According to PET-OMat-S (machine-learned potential), HfP in Fm-3m has a longitudinal speed of sound in a polycrystal of 4.957 km/s, a transverse speed of sound in a polycrystal of 2.768 km/s and an elastic Debye temperature of 350.4 K.
According to DFT-PBEsol, Ni2GeSi in Pmc21 has a volume of 12.5 Å³ per atom.
According to PET-MAD-S 1.6 (machine-learned potential), the lead cadmium telluride PbCdTe2 in P4/mmm has an energy relative to the R-3m order of 33.98 meV/atom.
At the DFT-PBEsol level, the ruthenium cobalt silicide RuCo2Si6 in P-3m1 (under uniaxial strain of +1.5% in the [0001] direction) shows a volume of 13.3 Å³ per atom.